[transition-state theory on rev-vdW-DF2//r2SCAN+rVV10] bare TiN(100), reaction Mo(MeCp)(CO)2(NO) → O* + C8H7MoNO2* (Mo(MeCp)(CO)2(NO) = dicarbonyl(methylcyclopentadienyl)(nitrosyl)molybdenum) at a full inhibitor layer of aniline (bound by aniline → C6H6N* + ½ H2; 4.5 per nm²), less one molecule per cell,, 1.78 nm² cell, gas at 10 Pa (remark: not checked against measurements; from a constrained structure, not a true saddle; the top may be a constrained point on the way into the layer; with estimated vibrations): decadic logarithm of the reaction probability per incident molecule at 250 °C = -7.5